Simulation summary

Na2Cd3Te4 [P-43m] by AM05 → electron band mass 0.11 mₑ
TiNiSi4 [R-3m, #166], [1-100] axis strained uniaxially by -4.5% by SevenNet-0 (machine-learned potential) → volume per atom 14.9 A^3/atom